compound	space group	case	theory	remark	result
amorphous InGaZnO4 with a low mass density of 5.24 g cm⁻³	-	Zn atom (bonded to 4 O; 3.65 Å from the defect) at an O vacancy holding two H (charge 0; as two H on metals; the missing O was bonded to 2 Ga and 1 Zn; nearest metals Zn at 1.7 Å, Ga at 2.0 Å, Ga at 2.7 Å, Zn at 2.8 Å and Zn at 3.5 Å)	r²SCAN	such values missed their lab check; a learned potential made the glass; includes a lasting rearrangement of the glass	quadrupole coupling C_Q of ⁶⁷Zn 34.6 MHz; field-gradient asymmetry η 0.13
Heusler Rh2CuSn	Fm-3m, No. 225	r2SCAN-optimized geometry	r²SCAN + Boltzmann transport with a constant relaxation time	this method missed its lab check on Hall coefficients for a constant mean free path	ordinary weak-field Hall coefficient at 295 K (negative if electron-like) 3.21 ×10⁻¹⁰ m³/C
Al1 N1 Ti2	P63/mmc, No. 194	V_Ti–H complex, H adjacent to 1 Al and 2 Ti, including the cost of creating the Ti vacancy, relative to gas-phase H2 and pure titanium	r²SCAN	not checked against measurements	solution energy (without zero-point energy) 3.29 eV; solution energy (with zero-point energy) 3.38 eV
wurtzite BeO	-	Sb(Be)	r²SCAN	-	Bader charge of the Sb atom (defect charge +3) 3.00 e; Bader charge of the Sb atom (defect charge +2) 2.42 e; Bader charge of the Sb atom (defect charge +1) 1.98 e; Bader charge of the Sb atom (defect charge 0) 1.36 e; Bader charge of the Sb atom (defect charge -1) 0.70 e; Bader charge of the Sb atom (defect charge -2) 0.10 e
amorphous In-Zn oxide (In:Zn = 1:2)	-	In atom (neighbours O at 2.13, 2.14, 2.14, 2.21, 2.21 and 2.51 Å; nearest metal Zn at 3.14 Å; 4.32 Å from the defect) at interstitial H (charge 0; as H on metal; nearest metals Zn at 1.7 Å, Zn at 1.8 Å, Zn at 2.9 Å, In at 3.1 Å and Zn at 3.2 Å)	LAK on r²SCAN geometries	a learned potential made the glass; the isotropic part lacks core polarization; this form is never the stable one in HSE06	isotropic ¹¹⁵In hyperfine coupling -42.8 MHz; principal ¹¹⁵In hyperfine value (smallest in size) -42.5 MHz; principal ¹¹⁵In hyperfine value (middle in size) -42.7 MHz; principal ¹¹⁵In hyperfine value (largest in size) -43.2 MHz
bare Si(100), with buckled dimers (p(2×2))	-	reaction AsH3 → AsH2* + H*, 1.18 nm² cell	r²SCAN+rVV10	not checked against measurements	reaction energy (from the separated reactants to the adsorbed products) -2.40 eV
polar Pca2₁ phase of ZrO2 with 6.25 cat.% Cr and compensating vacancies on 1.56% of O sites	-	zero stress, single Zr30Cr2O63 SQS cell, homogeneous polarization switching with polar and spacer layers interchanged	r²SCAN+rVV10	-	mean travel of the anions relative to the cations 0.499 Å; effective charge of an anion over its travel -1.96 e
O vacancy with added F near the amorphous SiO2/amorphous InGaZnO4 interface (model 2)	-	3.4 angstroms inside the InGaZnO4 (amorphous) from interface 2	HSE	one site in one model; includes a wider rearrangement of the stack; a lower structure may be missing; not checked against measurements	binding energy (positive if bound) relative to a free F atom (Fermi level at the VBM of amorphous InGaZnO4) 3.32 eV; binding energy (positive if bound) relative to a free F atom (Fermi level at mid-gap of amorphous InGaZnO4) 4.63 eV
Ir	Fm-3m, No. 225	freestanding 0.68-nm-thick (110)-oriented thin film, 5 atomic layers thick, top surface covered by an ordered fluorine overlayer at 9.5 atoms nm⁻²	PBEsol + non-self-consistent spin-orbit coupling on rescaled r²SCAN geometries	functionals differ widely on its moments	density of states at the Fermi level (per atom of the conductor) 1.50 states/(eV atom)
amorphous multicomponent oxide with In, Ga and Zn cations in a mole ratio of 2:1:1	-	Ga atom (bonded to 4 O; 2.71 Å from the defect) at interstitial H (charge -1; as H on metal; nearest metals Zn at 1.7 Å, In at 2.0 Å, Ga at 2.7 Å, In at 3.2 Å and In at 3.3 Å)	LAK on r²SCAN geometries	such values missed their lab check; a learned potential made the glass; usually not the lowest form at this charge	quadrupole coupling C_Q of ⁷¹Ga -22.7 MHz
V_O in a-In-Ga-Zn-O (In:Ga:Zn = 10:1:1)	-	sample #1, 177 atoms	r²SCAN	a learned potential made the glass; not checked against measurements; the RPA puts such levels lower in energy; the neutral vacancy may ionise in a larger cell	transition level below conduction band (+2/0, between each charge's most stable site) -0.64 eV
gas-phase dissociative ionization e⁻ + Ga(OEt) → Ga⁺ + OEt + 2 e⁻	-	-	B2GP-PLYP-D3(BJ)//ωB97X-D3(BJ)	not checked against measurements; a structure keeps a stray imaginary mode	thermochemical threshold energy at 0 K 10.09 eV